When Ho2NiSi (Amm2) is calculated with DFT (r2SCAN), the formation enthalpy is -0.68 eV atom⁻¹.